Ta2Fe3Ga (P63/mmc), Hg substituting for Ga, 1 in 6 by DFT-PBEsol → substitution energy 2.3 eV